First-principles data

When one Ir atom on free-standing monolayer 1H-MoS2 with three empty S columns about one ring is calculated with RPBE on r2SCAN+rVV10 geometries (remark: the same calculation in r2SCAN+rVV10 missed its lab check), the binding energy (at its deepest site, against the free atom, positive if bound) is 5.89 eV and the energy relative to an adatom on the pristine sheet (at its deepest site) is -3.44 eV.

When the Zr–I pair (neutral atoms, isolated) (vs. Ecm, classical scattering on the repulsive part of V(r), lowest state found) is calculated with scalar-relativistic CCSD(T) (remark: not checked against measurements; less sure, as one determinant describes the pair poorly), the momentum-transfer cross section (at 100 eV) is 5.82 Å², the momentum-transfer cross section (at 300 eV) is 3.57 Å², the momentum-transfer cross section (at 1000 eV) is 1.91 Å² and the momentum-transfer cross section (at 3000 eV) is 1.03 Å².

When the gas-phase reaction GaMe2(OiPr) + NH3 → GaMe(NH2)(OiPr) + CH4 is calculated with CCSD(T)//PBE0-D3(BJ) (remark: not checked against measurements), the reaction enthalpy at 298 K is -52.1 kJ/mol.

We ran DD-r2SCAN on the silicon–hydrogen complex (Si(Al)–H(i)) in alpha-aluminum(III) oxide (ground-state structure at each charge state q) (remark: not checked against measurements) and found that its relaxation volume (charge 0) is 6.1 Å³, its slope of the formation energy with tensile biaxial strain in the (001) plane (charge 0) is -311 meV/%, its slope of the formation energy with tensile strain under uniaxial stress along [100] (charge 0, minimum over orientations) is -219 meV/% and its slope of the formation energy with tensile strain under uniaxial stress along [100] (charge 0, maximum over orientations) is -43 meV/%.

We ran PBEsol on r2SCAN geometries on Os_Ru at the (111) CTB in elemental ruthenium (Fm-3m, No. 225) (remark: not checked against measurements) and found that its segregation energy (on the site nearest the fault plane, negative if bound) is -0.013 eV.

When Si_S defect in a free-standing 1T-SnS2 monolayer is calculated with dielectric-dependent range-separated hybrid r2SCAN (remark: a further charge may be stable), the highest stable charge is 2 e and the lowest stable charge is -2 e.

When S at the Σ3 (112)[1-10] symmetric tilt grain boundary in bcc Mo (one solute atom per 0.73 nm²) is calculated with r2SCAN (remark: not checked against measurements), the free-surface segregation energy from a substitutional site in bulk Mo (negative if bound) (solute left where the cleavage finds it) is -3.82 eV.

We ran r2SCAN + Boltzmann transport with a constant relaxation time on Li2Si (R-3m, No. 166) (relaxed using the r2SCAN functional) (remark: this method missed its lab check on Hall coefficients for a constant mean free path; so anisotropic that a polycrystal's value can lie far from the mean) and found that its ordinary weak-field Hall coefficient at 295 K (negative if electron-like) (field along a) is -3.52 ×10⁻¹⁰ m³/C, its ordinary weak-field Hall coefficient at 295 K (negative if electron-like) (field along c) is -0.719 ×10⁻¹⁰ m³/C and its ordinary weak-field Hall coefficient at 295 K (negative if electron-like) (averaged over directions) is -2.58 ×10⁻¹⁰ m³/C.

When a freestanding [100]-oriented nanowire, 0.55 nm in diameter, of titanium disilicide (Cmcm, No. 63) (wire stoichiometry Ti2Si4, 6 atoms in the 1D unit cell) is calculated with r2SCAN (remark: magnetic here, unlike the bulk, perhaps spuriously), the largest atomic magnetic moment is 0.54 μB, the lowest atomic magnetic moment (negative if opposed to the largest) is -0.11 μB and the net sum of the atomic magnetic moments (per 6-atom cell) is 0.55 μB.

We ran CCSD(T)//ωB97X-D3(BJ) on gaseous N2F4 (name: tetrafluorohydrazine) and found that its vertical ionization energy is 12.88 eV and its adiabatic ionization energy is 11.68 eV.

We ran rev-vdW-DF2 on a CH3 overlayer on the Si-terminated (011) face of IrSi (b < a < c axis setting) (simulation cell of 1.57 nm² in the surface plane) (remark: not checked against measurements) and found that its mean adsorption energy per adsorbate (negative if bound) (10.2 per nm²) is -2.15 eV.

When gaseous SiCl3(NH2) (name: aminotrichlorosilane) is calculated with ωB97M-V//ωB97X-D3(BJ), the change in the cation's energy on relaxing from the neutral's geometry is -0.66 eV.

We ran transition-state theory on r2SCAN+rVV10 on the reaction HfCp(NMe2)3 → C11H22HfN3* + H* (by C-H scission; HfCp(NMe2)3 = (cyclopentadienyl)tris(dimethylamido)hafnium) at a full inhibitor layer of octylphosphonic acid (bound by OctPO3H2 → PC8H18O3* + ½ H2; 5.4 per nm²) on clean W(110) (cell footprint 1.48 nm², gas pressure set to 10 Pa) (remark: not checked against measurements; a surface atom is drawn up, over an unknown barrier; from a constrained structure, not a true saddle; with estimated vibrations) and found that its log10 of the prefactor of the reaction from the adsorbed state in s⁻¹ (250 °C) is 8.2 and its log10 of the rate constant of the reaction from the adsorbed state in s⁻¹ (250 °C) is -101.7.

When GaAs (F-43m) with Zn on 3.7% of the Ga sites (8.1×10²⁰ cm⁻³) (periodic array of neutral dopants, at the undoped r2SCAN lattice, no spin-orbit coupling) is calculated with TASK on r2SCAN geometries (remark: not checked against measurements), the Fermi level below the valence band edge (undoped host with as many holes in jellium) is 0.263 eV.

When a Zn atom (bonded to 4 O; to 5 O without the defect; 2.73 Å from the defect) at interstitial H (charge -1; as H on metal; nearest metals In at 1.8 Å, In at 2.3 Å, In at 2.4 Å, Zn at 2.7 Å and In at 3.4 Å) in amorphous mixed oxide of indium, gallium and zinc in the atomic proportions 5:1:3 is calculated with HSE06 on r2SCAN geometries (remark: such values missed their lab check; a learned potential made the glass; usually not the lowest form at this charge; includes a lasting rearrangement of the glass), the quadrupole coupling C_Q of ⁶⁷Zn is 27.4 MHz.

We ran r2SCAN on an In atom (bonded to 5 O and 1 H; to 6 O without the defect; 1.98 Å from the defect) at an O vacancy holding two H (charge 0; as two H on metals; the missing O was bonded to 2 In and 1 Ga; nearest metals Ga at 1.9 Å, In at 2.0 Å, In at 2.5 Å, Zn at 3.1 Å and Ga at 3.4 Å) in melt-quenched amorphous InGaZnO4 (quench rate 3 K/ps) (remark: such values missed their lab check, which had only other elements; a learned potential made the glass) and found that its quadrupole coupling C_Q of ¹¹⁵In is -149 MHz and its field-gradient asymmetry η is 0.43.

When gaseous WF5(OH) (name: pentafluoro(hydroxo)tungsten) is calculated with ωB97M-V//ωB97X-D3(BJ) (remark: not checked against measurements), the vertical ionization energy is 13.80 eV, the adiabatic ionization energy is 11.91 eV, the vertical electron affinity is 2.19 eV, the adiabatic electron affinity is 2.83 eV and the anion vertical detachment energy is 3.55 eV.

We ran RPBE on rescaled r2SCAN geometries on a free-standing 1.24 nm thick (100) film of CoSi2 (Fm-3m) (9 atomic layers, both faces Si-terminated, with 7.1 H atoms/nm² adsorbed in an ordered layer on the top face) and found that its density of states at the Fermi level (per atom of the conductor) is 0.420 states/(eV atom).

We ran LC-ωPBE-D3(BJ)/SMD//B3LYP-D4 on the aqueous cleavage of the Si-O bond of Si(OSiH3)F2-OSiH3 (a cluster model of SiO2) by water (helped by H2PO4⁻) (3 further explicit waters, etchant at 1 mol/L, associative path) (remark: this method missed its lab check) and found that its Gibbs energy of the reactant complex relative to the separated reactants (25 °C) is 22.2 kJ/mol, its Gibbs energy of the first transition state relative to the separated reactants (Si-O forms, 25 °C) is 42.5 kJ/mol, its Gibbs energy of the first intermediate relative to the separated reactants (adduct, 25 °C) is 23.2 kJ/mol, its Gibbs energy of the second intermediate relative to the separated reactants (adduct, 25 °C) is 14.8 kJ/mol, its Gibbs energy of the third intermediate relative to the separated reactants (adduct, 25 °C) is 34.9 kJ/mol and its Gibbs energy of the fourth transition state relative to the separated reactants (Si-O breaks, 25 °C) is 41.4 kJ/mol.

We ran r2SCAN+rVV10 on Pca2₁ Hf0.5Zr0.5O2 with 6.25% Ti on the cation sites ((001) thin film, in-plane biaxial strain -1%, one Hf15Zr15Ti2O64 quasirandom supercell, homogeneous ferroelectric switching along the polar/spacer layer-exchange path) and found that its mean travel of the anions relative to the cations is 0.588 Å and its effective charge of an anion over its travel is -2.00 e.

When a near-interface H_i at the GaN(0001)/pseudomorphic Al0.25Ga0.75N interface (2.7 Å inside GaN from interface 1, where its (0001) Ga face meets Al0.25Ga0.75N, bonds to 1 N in charge state +1 and to 3 Ga in charge state -1) is calculated with TASK (remark: one site in one model; its depth differs with its charge; the same calculation in HSE06 missed its lab check), the transition level above valence band of GaN (+1/-1) is 2.44 eV.

We ran r2SCAN+rVV10 on tricarbonyl(2,3-dimethylbutadiene)ruthenium adsorbed on AlN(0001) fully covered by NH2 and NH3 in a 3:1 ratio, one per top Al site (lateral cell area: 1.00 nm²) (remark: not checked against measurements; the polar slab has an unscreened field) and found that its molecular adsorption energy (negative if bound) is -0.68 eV.

When a tetragonal P4mm BaTiO3(001) ferroelectric capacitor with Pt(001) electrodes under short-circuit boundary conditions (16 cation planes thick, ending in TiO2 below and BaO above, fcc Pt strained to fit the film, abrupt single-domain model, polarized toward the top interface) is calculated with r2SCAN+rVV10 (remark: not checked against measurements), the out-of-plane zero-field polarization of the structure in the film's middle is 39.3 μC/cm², the electric displacement field in the film's middle is 40.3 μC/cm², the out-of-plane strain in the film's middle (relative to the bulk at the same in-plane lattice) is 0.5 % and the mean out-of-plane polar cation-anion offset in the bulk is 0.14 Å.

When (001)-oriented polar orthorhombic Hf0.5Zr0.5O2 (space group Pca2_1) between short-circuited (110)-oriented rhodium electrodes (8 cation planes thick, ordered alloy, fcc Rh strained to fit the film, abrupt single-domain model, polarization counted from cubic fluorite, polarized from bottom to top, with one O moved from the film's outermost layer into the electrode at the bottom interface, one per 79 Å², neutral cell) is calculated with PBEsol with a finer k-mesh on r2SCAN+rVV10 geometries (remark: not checked against measurements; the moved atom left the layer that it was put in; an unfinished lab check has two electrodes in the wrong order), the energy to move that O into the electrode is 2.16 eV.

We ran r2SCAN-D4//ωB97X-D3(BJ) on the gas-phase dissociation YH(NHMe)2 → Y(NHMe)2 + H (remark: not checked against measurements) and found that its bond dissociation energy at 0 K is 2.95 eV.

We ran ωB97M-V on the gas-phase reaction Ta(NEt)Et3 → Ta(NEt)HEt2 + C2H4 (remark: not checked against measurements; the saddle lies below the separated products) and found that its activation enthalpy at 298 K (one step) is 111.6 kJ/mol, its Gibbs energy of activation at 298 K and 1 bar (one step) is 124 kJ/mol, its Gibbs energy of activation at 500 K and 1 bar (one step) is 130 kJ/mol, its Gibbs energy of activation at 700 K and 1 bar (one step) is 135 kJ/mol and its activation entropy at 298 K and 1 bar (one step) is -41 J/(mol K).

When gaseous CoH(chd)⁻ (quartet, anion of: (1,3-cyclohexadiene)hydridocobalt) is calculated with ωB97X-D3(BJ) (remark: a ground state's spin is unsure), the zero-point energy is 3.430 eV.

When atomic O adsorbed on bare Ge(111), with adatoms and rest atoms (2×2) (surface coverage 0.60 /nm²) is calculated with r2SCAN+rVV10 (remark: this method missed its lab check), the adsorption energy (negative if bound) is -5.47 eV and the adsorption energy (against half a free O2 molecule) is -2.63 eV.

We ran ωB97M-V//ωB97X-D3(BJ) on the reactant complex of the gas-phase reaction CH3C(O)OH + Si(O)(OSiH3)2 → Si(OH)(OSiH3)2(OC(O)(CH3)) (singlet; second reactant: a molecular model of a silanone, which is an Si=O; surface modeled: silica) (remark: not checked against measurements) and found that its enthalpy at 298 K relative to the separated reactants is -124.8 kJ/mol.

We ran r2SCAN on aluminium (Fm-3m, No. 225) (pure shear stress on the (111) plane in the [1-10] direction) (remark: this method missed its lab check; in r2SCAN an instability sets in before the peak) and found that its ideal shear strength (first peak of the true stress) is 4.74 GPa and its ratio of the ideal strength to the shear modulus is 0.116.

When gaseous MnOCl2 (name: dichlorooxomanganese) is calculated with ωB97M-V//ωB97X-D3(BJ), the ground-state spin multiplicity is 4.

We ran ωB97X-D3(BJ) on the activated complex through which SiH2I2 and AlCl3 exchange ligands in the gas phase to form SiHClI2 and AlHCl2 (on the singlet potential energy surface) and found that its magnitude of the imaginary frequency is 122 cm-1, its Si-Al distance (additional bond between the two reactants) is 2.94 Å, its Si-Al Mayer bond order (additional bond between the two reactants) is 0.13 and its total Hirshfeld charge on the first reactant's atoms is 0.01 e.